Simulation summary

Compound, Case, Theory, Remark, "Lower bound on log10 of the ratio of uptake rates, Mo(110) to SiO2, at 150 °C", "Lower bound on log10 of the ratio of uptake rates, Mo(110) to SiO2, at 250 °C", Upper limit of log10 of the uptake rate on Mo(110) over that on SiO2 at 150 °C, Upper limit of log10 of the uptake rate on Mo(110) over that on SiO2 at 250 °C
clean Mo(110) compared with amorphous SiO2 with an OH density of 4.1 nm⁻², "initial uptake of Mo(CO)6 after the inhibitor butanoic acid (100 Pa; a layer with a one-molecule gap in each cell wherever it stays), precursor partial pressure 10 Pa", transition-state theory on rev-vdW-DF2//r²SCAN+rVV10 (no better than guessing on published processes), "this method missed its lab check on sticking probabilities; first steps on ideal surfaces, not a film's selectivity; one patch of a glass that a learned potential made; the limits are for a further step that takes 1 s or no time; the slab has a lower form; this approach missed its lab check on selectivity; uptake on Mo(110) is rough; uptake on SiO2 is rough", 5.8, 1.7, 11.1, 8.2